Simulation summary

Calculations on Al substituting for Cd in MgCdS2 (R-3m) (1 in 7) with DFT-PBEsol yield a computed widest band gap in the vicinity of the Fermi level of 1.338 eV and a computed ε(lowest unoccupied) − ε(highest occupied) of 0.000 eV.

Calculations on ordered In0.25Ga0.75Se0.25S0.75 (P3m1) with PBE+D3(BJ) yield a computed widest band gap in the vicinity of the Fermi level of 1.085 eV and a computed ε(lowest unoccupied) − ε(highest occupied) of 1.085 eV.